Simulation summary

## reaction (MeCp)* → cyclo[C(CH2)CHCHCHCH]* + H* on Ru(0001)
optB88-vdW//rev-vdW-DF2 results
remark: not checked against measurements
ΔE of reaction with adsorbates at infinite separation: -0.52 eV

## H/4H-SiC(0001) (1 ML, Si on-top sites), band of the Si-H stretch of SiH bonded to three C (5 modes per cell) at the reacting site before the step Si-H* + HfCl4 → Si-HfCl3* + HCl, supercell cross-section 1.0 nm²
PBEsol results
remark: not checked against measurements; rough, from few k-points
absolute IR intensity A per cell (E ∥ surface, both directions summed): 0.0 km/mol

## low-density amorphous InGaZnO4 (5.24 g/cm³), In atom (with a share of the trapped electrons; neighbours O at 2.10, 2.20 and 2.29 Å; nearest metal In at 2.74 Å; 4.5 Å from the defect) at interstitial H (charge -1; as a hydroxyl; nearest metals Zn at 2.6 Å, In at 2.7 Å, In at 2.7 Å, Ga at 3.0 Å and Ga at 3.3 Å)
HSE06 on r2SCAN geometries results
remark: such values missed their lab check, which had only other elements; a learned potential made the glass; metals trap two of the electrons, and in HSE06 such forms are almost never as stable as charge +1; includes a lasting rearrangement of the glass
indium-115 quadrupolar coupling C_Q: -452 MHz
electric-field-gradient (EFG) asymmetry η: 0.24

## non-crystalline HfO2 with 6.7 F atoms per square nanometre, etch step *HfF5 + *O + HF(g) + H2O(g) → *HfF5-F + *O-H + H2O(g) (HF splitting its H-F bond over HfF5 and O, with H2O as the proton's relay), at a site where one Hf atom starts bonded to F at 1.89, F at 2.06, F at 2.09, F at 2.15, F at 2.16, O at 1.96 Å, 1.19 nm² cell
transition-state theory on r2SCAN+rVV10 results
remark: not checked against measurements; a barrierless path may exist; a higher saddle may lie on the way; a lower path may exist; one patch of a glass that a learned potential made; one site of one small amorphous model; the products lie above the transition state; the saddle may be that of another motion; the surface is metastable, as it has a lower form
lg(k/s⁻¹) at 25 °C, reactant already adsorbed: -1.2
lg(k/s⁻¹) at 250 °C, reactant already adsorbed: 5.2
lg(k/s⁻¹) at 600 °C, reactant already adsorbed: 8.6

## free pair of neutral calcium and lutetium atoms, lowest electronic state found, unrestricted calculation
scalar-relativistic r2SCAN results
2M_S at R = 0.7 Å: 3
2M_S at R = 0.8 Å: 1
2M_S at R = 0.9 Å: 1
2M_S at R = 1 Å: 1
2M_S at R = 1.1 Å: 1
2M_S at R = 1.2 Å: 3

## reaction Al(C2H5)(acac)* → Al(acac)* + C2H5* on Al-terminated RuAl(100), acac: acetylacetonate
RPBE//rev-vdW-DF2 results
remark: this method puts whole depositions too far uphill
ΔE of reaction with adsorbates at infinite separation: 0.71 eV

## SiBCN (amorphous, 8 at% H, model formula Si28B24N54C8H10), one He atom, at one supercell's bottleneck, ringed by 4 Si, 3 B and 7 N atoms and centred 2.01 Å from the nearest atom of the empty host, with a closest He–N contact of 2.16 Å
r2SCAN+rVV10 results
remark: the glass is a bond-switching model
hop distance over the barrier: 3.6 Å
largest net host-atom displacement for the hop across the barrier: 0.3 Å
single-jump Ea from the less stable side (coarser settings): 0.16 eV
migration energy Em for that individual jump from its deeper side, computed with coarser settings: 0.73 eV

## appearance of F⁺ from gaseous TiFCl2 under electron impact (co-products: TiCl2 + 2 e⁻)
r2SCAN-D4//ωB97X-D3(BJ) results
remark: not checked against measurements
thermochemical threshold at 0 K: 23.78 eV